First-principles data

Crystal, Space group, Functional, Bulk modulus B0 [GPa]
CsCaBr2Cl, "Cmmm, orthorhombic", MACE-MPA-0+D3(BJ) (machine-learned potential), 22
CdHg4Se3Te2, "Imm2, orthorhombic", Stillinger-Weber (force field), 47
Ti2FeH2, "I4/mmm, tetragonal", HISS, 193
ScIrCo4, "F-43m, cubic", DFT (PBEsol), 215
La2AgAuO6, "Pm, monoclinic", DFT (PBEsol), 112
Rh3PdPt2O6, "C2/m, monoclinic", MACE-MPA-0 (machine-learned potential), 147
YRu2GeAs, "I4mm, tetragonal", HSE03, 155
Ca3CdO4, Pm-3m, DFT (PBEsol), 121
YScInGa, "F-43m, cubic", DFT (PBEsol), 71
Ti3CuAl2, "Pm, monoclinic", DFT (PBEsol), 119
In3Sn2, "P-3m1, trigonal", DFT (PBEsol), 44
LaCu2Si3, "P6/mmm, hexagonal", HSEsol, 117
MgTaNi2, "P4/mmm, tetragonal", SevenNet-l3i5 (machine-learned potential), 102
SrZn2GaGe, "I4mm, tetragonal", PET-OMAD-S (machine-learned potential), 58
KAlS2, "I-42d, tetragonal", DFT (PBEsol), 33
B2 CoGa, "Pm-3m, cubic", DFT (PBEsol), 202